Calculated properties

MACE-MPA-0 (machine-learned potential) predicts that a neutral C vacancy (next to 4 Hf and 2 Ti) in TiHfCN in I-4m2 (32-atom cell, from the pure elements) has an energy of formation of 2.01 eV.
DFT (LDA) gives neutral antisite tungsten on the titanium sublattice (W$_{\mathrm{Ti}}$) in titanium tantalum tungsten nitride TiTaWN$_{3}$ in P3m1, no. 156 (24-site supercell, all Δμ = 0 relative to the elemental phases) (remark: doubtful: it includes the strain energy of another functional's geometry) an energy of formation of 2.34 eV.
DFT-r2SCAN predicts that a neutral hydrogen vacancy (V$_{\mathrm{H}}$) in sodium hydroxide in Pbcm, no. 57 (24-site supercell, all Δμ = 0 relative to the elemental phases) (remark: doubtful: it includes the strain energy of another functional's geometry) has an energy of formation of 2.68 eV.
PBE+D3 predicts that a neutral bromine vacancy (V$_{\mathrm{Br}}$) in rock-salt sodium bromide (32-atom cell, Na-rich growth conditions) (remark: doubtful: it includes the strain energy of another functional's geometry) has an energy of formation of 1.01 eV.